{"compound": "barium lead titanium oxide (BaPbTi2O6)", "space_group": "I4mm, #107", "method": "GGA-PBEsol", "E_mix (ref. PbTiO3 and BaTiO3, both P4mm) [meV/atom]": 1.811}
{"compound": "barium lead titanium oxide (Ba3PbTi4O12)", "space_group": "I4mm, #107", "method": "PBE0", "remark": "doubtful: it includes the strain energy of another functional's geometry", "E_mix (ref. PbTiO3 and BaTiO3, both P4mm) [meV/atom]": 2.711}